compound  system  theory  remark  result
reaction Rh(EtCp)(chd)* → Rh(cyclo[CH2CHCHCHCHCH])(EtCp)* + H* on Rh(211)  chd: 1,3-cyclohexadiene  optB88-vdW//rev-vdW-DF2  the same calculation in rev-vdW-DF2 missed its lab check; further bonds break past the saddle  activation energy from the adsorbed reactant 0.63 eV; ETS − E(gas-phase reactant) -2.93 eV
CH3C(CH3)N* → CH3C(CH2)N* + H* on Mo(110)  -  RPBE//rev-vdW-DF2  -  activation energy from the adsorbed reactant 0.67 eV
dissociation of adsorbed AlCl into adsorbed Al and Cl on Ni(111)  -  RPBE//rev-vdW-DF2  -  activation energy from the adsorbed reactant 1.25 eV; ETS − E(gas-phase reactant) -1.25 eV
reaction CH* → C* + H* on Si-terminated hexagonal MoSi2(10-11)  -  r2SCAN+rVV10//rev-vdW-DF2  the same calculation in rev-vdW-DF2 missed its lab check  activation energy from the adsorbed reactant 1.70 eV
ligand dissociation Al(N(CH3)2)2F(ad) → Al(N(CH3)2)F(ad) + N(CH3)2(ad) on RuAl(100) (Al-terminated)  -  r2SCAN+rVV10//rev-vdW-DF2  the same calculation in rev-vdW-DF2 missed its lab check  activation energy from the adsorbed reactant 1.53 eV; ETS − E(gas-phase reactant) -2.18 eV
surface reaction CH3O_ads → HCHO_ads + H_ads on CoSi2(110), Co/Si termination  -  optB88-vdW//rev-vdW-DF2  the same calculation in rev-vdW-DF2 missed its lab check; the barrier may be too low, as DFT didn't follow the whole path  activation energy from the adsorbed reactant 1.38 eV
CH3CH(CH3)OH* → CH3CH(CH2)OH* + H* on Ir(111)  -  r2SCAN+rVV10//rev-vdW-DF2  the same calculation in rev-vdW-DF2 missed its lab check  activation energy from the adsorbed reactant 0.59 eV; ETS − E(gas-phase reactant) -0.50 eV
cyclo[CH2CH2CH2CH2CH]* → cyclo[CH2CH2CH2CHCH]* + H* on the Al-terminated (110) surface of Al3Ti  -  r2SCAN+rVV10//rev-vdW-DF2  the same calculation in rev-vdW-DF2 missed its lab check  activation energy from the adsorbed reactant 1.07 eV
surface reaction CH3NC_ads → CH2NC_ads + H_ads on RhAl(110), Al/Rh termination  -  r2SCAN+rVV10//rev-vdW-DF2  the same calculation in rev-vdW-DF2 missed its lab check; the barrier may be too low, as DFT didn't follow the whole path  activation energy from the adsorbed reactant 1.50 eV
elementary step CCNH2* + * → CNH2* + C* on Co(0001)  -  rev-vdW-DF2  this method missed its lab check  activation energy from the adsorbed reactant 0.93 eV
reaction C2H5* → C2H4* + H* on Si-terminated ZrSi2(021) (axes c < a < b)  -  optB88-vdW//rev-vdW-DF2  the same calculation in rev-vdW-DF2 missed its lab check  activation energy from the adsorbed reactant 1.62 eV
the reaction CH3CH(CH3)NC(CH3)NC(CH2)CH3* → CH3C(CH2)NC(CH3)NC(CH3)CH3* + H* on Ni-terminated δ-Ni2Si(100) (axes b < a < c)  -  RPBE//rev-vdW-DF2  -  activation energy from the adsorbed reactant 1.17 eV
IrSi(011) surface reaction cyclo[C(CH2CH3)(SiI)CHCHCHCH]* → cyclo[C(CH2CH3)(Si)CHCHCHCH]* + I* (silicon termination, unit cell with b < a < c)  -  r2SCAN+rVV10//rev-vdW-DF2  the same calculation in rev-vdW-DF2 missed its lab check; the saddle has no imaginary mode on a rigid slab  activation energy from the adsorbed reactant 0.20 eV
H loss from cyclo[CH2CH2CH2CHCH]* to the surface, giving cyclo[CH2CH2CHCHCH]* + H*, on Al/Sc-terminated Al3Sc(111)  -  RPBE//rev-vdW-DF2  the reactant is unbound in this method, so this means little  activation energy from the adsorbed reactant 0.70 eV
reaction Ru(cymene)(chd)* → Ru(cyclo[C(CH(CH3)2)CHCHC(CH2)CHCH])(chd)* + H* on Ru(0001) precovered with 5.7 NH per nm²  1.59 nm² cell, chd: 1,3-cyclohexadiene, cymene: p-cymene  rev-vdW-DF2  this method missed its lab check on clean surfaces' barriers  activation energy from the adsorbed reactant 0.63 eV
surface reaction NH* → H* + N* on the Si-terminated MnP-type RhSi(011) surface (axes b < a < c)  -  optB88-vdW//rev-vdW-DF2  the same calculation in rev-vdW-DF2 missed its lab check  activation energy from the adsorbed reactant 1.68 eV
SiHF(ads) → SiF(ads) + H(ads) on Si-terminated C54-phase TiSi2(111)  -  rev-vdW-DF2  this method missed its lab check; the surface itself rearranges  activation energy from the adsorbed reactant 0.58 eV
the reaction cyclo[C(CH2CH3)(SiCl3)CHCHCHCH]* → (EtCp)* + SiCl3* on Si-terminated NiSi2(111)  -  rev-vdW-DF2  this method missed its lab check  activation energy from the adsorbed reactant 1.47 eV; ETS − E(gas-phase reactant) 0.53 eV
I loss from SiBrI* to give SiBr* and I* on the Si-terminated (210) facet of HfSi (axis convention b < c < a)  -  r2SCAN+rVV10//rev-vdW-DF2  the same calculation in rev-vdW-DF2 missed its lab check  activation energy from the adsorbed reactant 0.18 eV
TiBr4_ad → TiBr3_ad + Br_ad on Al-terminated γ-TiAl (110)  -  rev-vdW-DF2  this method missed its lab check  activation energy from the adsorbed reactant 0.38 eV; ETS − E(gas-phase reactant) -2.01 eV
reaction Al(hfac)I2* → AlI2* + hfac* on Al-terminated θ-CuAl2(001)  hfac: hexafluoroacetylacetonate  r2SCAN+rVV10//rev-vdW-DF2  the same calculation in rev-vdW-DF2 missed its lab check; an adsorbate has partly split  activation energy from the adsorbed reactant 0.83 eV
Al(C2H5)2F* dissociation into Al(C2H5)F* and C2H5* on the Al/Ni-terminated NiAl(110) surface  -  RPBE//rev-vdW-DF2  -  activation energy from the adsorbed reactant 0.35 eV; ETS − E(gas-phase reactant) -0.07 eV
SiHF2(ads) → SiF2(ads) + H(ads) on Si-terminated NbSi2(10-12)  -  RPBE//rev-vdW-DF2  -  activation energy from the adsorbed reactant 0.25 eV
Ta(CH3O)(NH)* → Ta(CH3O)N* + H* on the N-terminated ε-TaN(10-11) surface  -  optB88-vdW//rev-vdW-DF2  the same calculation in rev-vdW-DF2 missed its lab check  activation energy from the adsorbed reactant 0.82 eV
the reaction AlH(CH3)2* → AlH(CH3)* + CH3* on Al-terminated Al3Ta(110)  -  RPBE//rev-vdW-DF2  -  activation energy from the adsorbed reactant 0.49 eV; ETS − E(gas-phase reactant) -0.52 eV
CH3C(C)C(C)CH3* → 2 CH3CC* on the Ru/Si-terminated (110) surface of CsCl-type RuSi  -  RPBE//rev-vdW-DF2  -  activation energy from the adsorbed reactant 1.80 eV
reaction Ni(acac)2* → Ni(acac)* + acac* on Ni/Si-terminated NiSi(111)  acac: acetylacetonate  rev-vdW-DF2  this method missed its lab check; an adsorbed state has a lower form, perhaps behind a barrier; DFT didn't follow the whole path  activation energy from the adsorbed reactant 0.05 eV
reaction Ti(N(CH3)2)2Cp(NH)* → Ti(N(CH3)2)2(Cp)* + NH* on N/Ti-terminated TiN(100)  -  r2SCAN+rVV10//rev-vdW-DF2  the same calculation in rev-vdW-DF2 missed its lab check; only an estimate, as no saddle converged  activation energy from the adsorbed reactant 1.80 eV
SiO* → O* + Si* on the Si-terminated (110) surface of Mo3Si  -  r2SCAN+rVV10//rev-vdW-DF2  the same calculation in rev-vdW-DF2 missed its lab check  activation energy from the adsorbed reactant 0.84 eV; ETS − E(gas-phase reactant) -2.27 eV
SiI2CH3(ads) → SiICH3(ads) + I(ads) on Si-terminated TaSi2(10-12)  -  rev-vdW-DF2  this method missed its lab check  activation energy from the adsorbed reactant 0.11 eV
elementary step W(CH3)* + * → W* + CH3* on W(110)  -  RPBE//rev-vdW-DF2  -  activation energy from the adsorbed reactant 0.62 eV
CHC(a) → CH(a) + C(a), IrAl(110), Al/Ir termination  -  RPBE//rev-vdW-DF2  -  activation energy from the adsorbed reactant 2.31 eV